First-principles data

Compound & Symmetry & Case & Method & Remark & Result \\
\hline
pyrite-type IrS2 & - & - & DFT (PBEsol) & doubtful & density of states within about 0.4 eV of the Fermi energy 0.667 states/eV per atom \\
SrCu2Sb2 & P4/nmm & neutral copper vacancy (V_{Cu}) (5-fold site), 30-atom cell & DFT (PBEsol) & - & density of states within about 0.4 eV of the Fermi energy 0.316 states/eV per atom \\
W3MoSeS5Te2 & Pm & - & PET-OMat-S+D3(BJ) (machine-learned potential) & - & cell volume per atom 19.8 A^3/atom \\
SnGeSi4 & Imm2 & - & DFT (PBE) & doubtful: it includes the strain energy of another functional's geometry & ΔH_f 0.11 eV/atom \\
HfZrTaSe6 & Cm & freestanding sheet, 1 layer & PBE+D3(BJ) & - & cleavage energy E_cl 0.51 J/m² \\
Cs2InAlBr4Cl2 & I4/mmm & (100) surface, 11.9 Å film & HSE06@PBE & doubtful: the cell's symmetry or starting geometry may have kept it from a lower structure & calculated E_g 2.25 eV \\
fcc Ru & - & substitutional iridium impurity (Ir_{Ru}), 1 in 27 & DFT (PBEsol) & - & substitution energy -0.31 eV \\
TeSe & P2 & - & r2SCAN+D3(BJ) & - & highest Γ-point phonon frequency of the simulation cell 212.6 cm^-1; mixing enthalpy (reference states: Te and Se, both in space group P3121) 12.17 meV/atom \\
Al3PAs2(100) surface & I-4m2 & 9.9 Å film & PET-OMat-S (machine-learned potential) & - & surface formation energy 0.76 J/m² \\
ordered Ge0.5Si0.5O2(100) surface & P2_1 & 4.3 Å film & MS2 & - & valence band maximum below the vacuum level 8.54 eV \\
SnSi3CGe3(010) surface & Cm & 7.6 Å film & BLYP & - & workfunction 3.64 eV \\
Pb4SnSe5(110) surface & I4/mmm & 12.1 Å film & r2SCAN meta-GGA & doubtful: it includes the strain energy of another functional's geometry & surface formation energy 0.19 J/m² \\